With HSE06, we obtain for Bi1 Mg1 O3 (space group R3) a HSE06 Fermi surface complexity factor for electrons of 1, an effective mass m* of electrons along the axis of smallest mass from the HSE06 hybrid functional of 0.81 m_0, a maximum eigenvalue of the electron effective mass tensor at the HSE06 level of 1.30 m_0, a smallest HSE06 direct gap between the first and second conduction bands near the band edge of 2.21 eV, an assured electron complexity factor (HSE06) of 1 and an assured conduction-band density of states effective mass at the HSE06 level of 1.08 m_0.

Calculations on In1 O3 Y1 (space group P63cm) with HSE06 yield a HSE06 Fermi surface complexity factor for electrons of 1, an effective mass m* of electrons along the axis of smallest mass from the HSE06 hybrid functional of 0.40 m_0, a maximum eigenvalue of the electron effective mass tensor at the HSE06 level of 0.42 m_0, a smallest HSE06 direct gap between the first and second conduction bands near the band edge of 0.91 eV, an assured electron complexity factor (HSE06) of 1 and an assured conduction-band density of states effective mass at the HSE06 level of 0.40 m_0.

With HSE06, we obtain for HfSnO4 (space group Cmmm) a HSE06 Fermi surface complexity factor for electrons of 1, an effective mass m* of electrons along the axis of smallest mass from the HSE06 hybrid functional of 0.33 m_0, a maximum eigenvalue of the electron effective mass tensor at the HSE06 level of 0.44 m_0, a smallest HSE06 direct gap between the first and second conduction bands near the band edge of 2.06 eV, an assured electron complexity factor (HSE06) of 1 and an assured conduction-band density of states effective mass at the HSE06 level of 0.36 m_0.

Calculations on Ga4 La3 Nd1 O12 (space group Pm) with HSE06 (remark: without spin-orbit coupling) yield a HSE06 Fermi surface complexity factor for electrons of 1, an effective mass m* of electrons along the axis of smallest mass from the HSE06 hybrid functional of 0.39 m_0, a maximum eigenvalue of the electron effective mass tensor at the HSE06 level of 0.56 m_0, a smallest HSE06 direct gap between the first and second conduction bands near the band edge of 0.78 eV, an assured electron complexity factor (HSE06) of 1 and an assured conduction-band density of states effective mass at the HSE06 level of 0.47 m_0.

Calculations on rosiaite-type CaSb2O6 with HSE06 yield a HSE06 Fermi surface complexity factor for electrons of 1, an effective mass m* of electrons along the axis of smallest mass from the HSE06 hybrid functional of 0.37 m_0, a maximum eigenvalue of the electron effective mass tensor at the HSE06 level of 0.55 m_0, an assured electron complexity factor (HSE06) of 1, an assured conduction-band density of states effective mass at the HSE06 level of 0.41 m_0 and a smallest HSE06 direct gap between the first and second conduction bands near the band edge (up to 5 eV) of 3.19 eV.

With HSE06, we obtain for BeGeN2 (space group Pmc21) a HSE06 Fermi surface complexity factor for electrons of 1, an effective mass m* of electrons along the axis of smallest mass from the HSE06 hybrid functional of 0.26 m_0, a maximum eigenvalue of the electron effective mass tensor at the HSE06 level of 0.39 m_0, a smallest HSE06 direct gap between the first and second conduction bands near the band edge of 1.26 eV, an assured electron complexity factor (HSE06) of 1 and an assured conduction-band density of states effective mass at the HSE06 level of 0.31 m_0.

With HSE06, we obtain for zircon-type BiVO4 a HSE06 Fermi surface complexity factor for electrons of 6.2, an effective mass m* of electrons along the axis of smallest mass from the HSE06 hybrid functional of 0.56 m_0, a maximum eigenvalue of the electron effective mass tensor at the HSE06 level of 4.86 m_0, a smallest HSE06 direct gap between the first and second conduction bands near the band edge of 0.34 eV, an assured electron complexity factor (HSE06) of 5.9 and an assured conduction-band density of states effective mass at the HSE06 level of 4.05 m_0.

With HSE06, we obtain for La2 O7 Sn2 (space group Fd-3m) a HSE06 Fermi surface complexity factor for electrons of 1, an effective mass m* of electrons along the axis of smallest mass from the HSE06 hybrid functional of 0.36 m_0, a maximum eigenvalue of the electron effective mass tensor at the HSE06 level of 0.36 m_0, a smallest HSE06 direct gap between the first and second conduction bands near the band edge of 1.78 eV, an assured electron complexity factor (HSE06) of 1 and an assured conduction-band density of states effective mass at the HSE06 level of 0.35 m_0.

Calculations on spinel ZnGa2O4 (space group Fd-3m) with HSE06 yield a HSE06 Fermi surface complexity factor for electrons of 1, an effective mass m* of electrons along the axis of smallest mass from the HSE06 hybrid functional of 0.28 m_0, a maximum eigenvalue of the electron effective mass tensor at the HSE06 level of 0.28 m_0, an assured electron complexity factor (HSE06) of 1, an assured conduction-band density of states effective mass at the HSE06 level of 0.28 m_0 and a smallest HSE06 direct gap between the first and second conduction bands near the band edge (up to 5 eV) of 3.57 eV.

With HSE06, we obtain for zircon-type YVO4 a HSE06 Fermi surface complexity factor for electrons of 1, an effective mass m* of electrons along the axis of smallest mass from the HSE06 hybrid functional of 0.92 m_0, a maximum eigenvalue of the electron effective mass tensor at the HSE06 level of 1.29 m_0, a smallest HSE06 direct gap between the first and second conduction bands near the band edge of 0.76 eV, an assured electron complexity factor (HSE06) of 1 and an assured conduction-band density of states effective mass at the HSE06 level of 1.11 m_0.

With HSE06, we obtain for O6 Ra1 Sr1 Ti2 (space group P4/mmm) a HSE06 Fermi surface complexity factor for electrons of 4, an effective mass m* of electrons along the axis of smallest mass from the HSE06 hybrid functional of 0.72 m_0, a maximum eigenvalue of the electron effective mass tensor at the HSE06 level of 0.74 m_0, a smallest HSE06 direct gap between the first and second conduction bands near the band edge of 0.00 eV, an assured electron complexity factor (HSE06) of 4 and an assured conduction-band density of states effective mass at the HSE06 level of 1.84 m_0.

With HSE06, we obtain for Ge1 O8 Pb6 (space group F-43m) a HSE06 Fermi surface complexity factor for electrons of 3.8, an effective mass m* of electrons along the axis of smallest mass from the HSE06 hybrid functional of 0.55 m_0, a maximum eigenvalue of the electron effective mass tensor at the HSE06 level of 0.55 m_0, a smallest HSE06 direct gap between the first and second conduction bands near the band edge of 0.80 eV, an assured electron complexity factor (HSE06) of 3.8 and an assured conduction-band density of states effective mass at the HSE06 level of 1.33 m_0.

With HSE06, we obtain for In1 N2 Y1 (space group Pna21) a HSE06 Fermi surface complexity factor for electrons of 1, an effective mass m* of electrons along the axis of smallest mass from the HSE06 hybrid functional of 0.38 m_0, a maximum eigenvalue of the electron effective mass tensor at the HSE06 level of 0.38 m_0, a smallest HSE06 direct gap between the first and second conduction bands near the band edge of 1.73 eV, an assured electron complexity factor (HSE06) of 1 and an assured conduction-band density of states effective mass at the HSE06 level of 0.37 m_0.

Calculations on Ga6 La4 O15 (space group Ima2) with HSE06 yield a HSE06 Fermi surface complexity factor for electrons of 1, an effective mass m* of electrons along the axis of smallest mass from the HSE06 hybrid functional of 0.37 m_0, a maximum eigenvalue of the electron effective mass tensor at the HSE06 level of 0.41 m_0, a smallest HSE06 direct gap between the first and second conduction bands near the band edge of 1.44 eV, an assured electron complexity factor (HSE06) of 1 and an assured conduction-band density of states effective mass at the HSE06 level of 0.38 m_0.

Calculations on Al1 Ga1 O4 Zn1 (space group Imma) with HSE06 yield a HSE06 Fermi surface complexity factor for electrons of 1, an effective mass m* of electrons along the axis of smallest mass from the HSE06 hybrid functional of 0.32 m_0, a maximum eigenvalue of the electron effective mass tensor at the HSE06 level of 0.33 m_0, an assured electron complexity factor (HSE06) of 1, an assured conduction-band density of states effective mass at the HSE06 level of 0.32 m_0 and a smallest HSE06 direct gap between the first and second conduction bands near the band edge (up to 5 eV) of 3.09 eV.

With HSE06, we obtain for O14 Pt1 Si2 Sr8 (space group C2) a HSE06 Fermi surface complexity factor for electrons of 2.7, an effective mass m* of electrons along the axis of smallest mass from the HSE06 hybrid functional of 1.10 m_0, a smallest HSE06 direct gap between the first and second conduction bands near the band edge of 0.65 eV, an assured electron complexity factor (HSE06) of 2.1, an assured conduction-band density of states effective mass at the HSE06 level of 4.36 m_0 and a smallest HSE06 direct gap between the first and second conduction bands near the band edge (up to 5 eV) of 0.65 eV.